Task: estimate the LDA result for CaMgTl2I6 [Pm].
Answer: effective mass of electrons 0.51 m₀

Task: estimate the mBJ result for monoclinic ScAgS₂ [#5].
Answer: effective mass of electrons 0.81 m₀

Q: What does HISS give for rhombohedral CsNa₂ScCl₆ [#146] (remark: doubtful)?
A: The effective mass of electrons is 6.72 m₀.

Task: estimate the PBEsol result for monoclinic ordered Ba₁.₅Sr₀.₅CdSb₂ [#8].
Answer: effective mass of electrons 0.28 m₀

Task: estimate the PBEsol+SOC result for AuAlS2 [I-42d].
Answer: effective mass of electrons 0.15 m₀

Q: What does r²SCAN give for Ca2Ge2PAs3 [C2] (remark: doubtful)?
A: The effective mass of electrons is 0.46 m₀.

Task: estimate the LDA result for tetragonal CaIn₂Se₄ [#97] (remark: doubtful).
Answer: effective mass of electrons 0.32 m₀

Q: What does HSE06 give for orthorhombic Ba₄BiCl₅ [#71]?
A: The effective mass of electrons is 0.43 m₀.

Q: What does SCAN+rVV10 give for tetragonal PbCaF₄ [#123]?
A: The effective mass of electrons is 0.85 m₀.

Task: estimate the r²SCAN result for cubic LiScNiSi [#216].
Answer: effective mass of electrons 0.84 m₀

Task: estimate the PBEsol result for cubic Li₈PoTe₃ [#221].
Answer: effective mass of electrons 0.33 m₀

Task: estimate the HSE06 result for orthorhombic ordered Ga₀.₂₅Sc₀.₅Al₀.₂₅N [#47].
Answer: effective mass of electrons 0.28 m₀

Task: estimate the optB88-vdW result for tetragonal Cs₂N₃Br [#127].
Answer: effective mass of electrons 0.92 m₀

Q: What does AM05 give for monoclinic ordered Sc₀.₂₅In₀.₂₅Al₀.₅N [#12]?
A: The effective mass of electrons is 0.57 m₀.

Task: estimate the HSE06 result for cubic RbPN₂ [#227].
Answer: effective mass of electrons 0.42 m₀

Q: What does r2SCAN+D3(BJ)-ATM give for monoclinic La₂InS₄Cl [#12]?
A: The effective mass of electrons is 0.28 m₀.